First-principles data

4H-silicon carbide, Ca-on-Si substitution (CaSi), 4H polytype, charge +1, spin 3/2, on the quasi-cubic site of Si, about Cs symmetry, nucleus: Si with 4 C at 1.86 to 1.89 Å, 1.86 Å from the atom with the most spin, mean of 6 alike; PBEsol on HSE06 geometries (remark: a state with opposed spins is lower; the ground state is unsure; the isotropic part lacks core polarization); isotropic HFCC of ²⁹Si: 5.96 MHz; silicon-29 dipolar hyperfine coupling constant (A∥ − A_iso)/2: 0.13 MHz
α-quartz SiO2 (P3221), S on O's site next to a vacancy of O, charge -1, spin 1/2, about C1 symmetry, nucleus: Si with 4 O at 1.58 to 1.62 Å, 5.18 Å from the atom with the most spin; HSE06 (remark: a lower, rearranged state exists; the isotropic part lacks core polarization); isotropic HFCC of ²⁹Si: -17.8 MHz; silicon-29 dipolar hyperfine coupling constant (A∥ − A_iso)/2: -1.30 MHz
c-silicon, O–Se complex (O(i)–Se(Si)), charge +1, spin 1/2, about Cs symmetry, nucleus: Si with 4 Si at 2.35 to 2.36 Å, 3.7 Å from the atom with the most spin, mean of 2 alike; HSE06 (remark: probably depends on the cell's size; the isotropic part lacks core polarization); isotropic HFCC of ²⁹Si: -19.8 MHz; silicon-29 dipolar hyperfine coupling constant (A∥ − A_iso)/2: -0.94 MHz
zirconium silicate (ZrSiO4) (#141), H–P complex (H(i)–P(Si)), charge -1, spin 1/2, about C1 symmetry, nucleus: Si with 4 O at 1.62 to 1.63 Å, 3.01 Å from the atom with the most spin; PBEsol on HSE06 geometries (remark: this charge is never the stable one; the isotropic part lacks core polarization); isotropic HFCC of ²⁹Si: -0.87 MHz; silicon-29 dipolar hyperfine coupling constant (A∥ − A_iso)/2: -0.20 MHz
β-Si3N4 (P63/m), Hg on Si's site, charge 0, spin 1, about Cs symmetry, nucleus: Si with 4 N at 1.71 to 1.73 Å, 1.73 Å from the atom with the most spin; HSE06 (remark: the isotropic part lacks core polarization); isotropic HFCC of ²⁹Si: 13.7 MHz; silicon-29 dipolar hyperfine coupling constant (A∥ − A_iso)/2: 0.15 MHz
baddeleyite-type hafnium oxide, Y–Si complex (YHf–SiHf), charge 0, spin 1/2, about C1 symmetry, nucleus: Si with 5 O at 1.67 to 1.84 Å, part of the defect, 2.95 Å from the atom with the most spin; r2SCAN on HSE06 geometries (remark: a lower, rearranged state exists; the isotropic part lacks core polarization); isotropic HFCC of ²⁹Si: 18.3 MHz; silicon-29 dipolar hyperfine coupling constant (A∥ − A_iso)/2: -0.27 MHz
hafnon (hafnium silicate), vacancy–La complex (VO–LaHf), charge -2, spin 1/2, about Cs symmetry, nucleus: Si with 3 O at 1.70 to 1.72 Å, 2.99 Å from the atom with the most spin; r2SCAN on HSE06 geometries (remark: the isotropic part lacks core polarization); isotropic HFCC of ²⁹Si: -67.6 MHz; silicon-29 dipolar hyperfine coupling constant (A∥ − A_iso)/2: -12.5 MHz
zinc-blende Si0.5Ge0.5, Ga–Ga complex (GaSi–GaSi), an ordered alloy, charge -1, spin 1/2, about C2v symmetry, nucleus: Si with 4 Ge at 2.40 Å, 6.05 Å from the atom with the most spin, mean of 2 alike; r2SCAN on HSE06 geometries (remark: the cell is far too small for this state; the isotropic part lacks core polarization); isotropic HFCC of ²⁹Si: -7.02 MHz; silicon-29 dipolar hyperfine coupling constant (A∥ − A_iso)/2: -3.06 MHz
sinoite (disilicon dinitride oxide), P–B complex (PSi–BSi), charge +1, spin 1/2, about C1 symmetry, nucleus: Si with 1 O at 1.60 Å and 3 N at 1.70 to 1.81 Å, 1.81 Å from the atom with the most spin; PBEsol on HSE06 geometries (remark: not fully relaxed; the isotropic part lacks core polarization); isotropic HFCC of ²⁹Si: 19.3 MHz; silicon-29 dipolar hyperfine coupling constant (A∥ − A_iso)/2: 0.15 MHz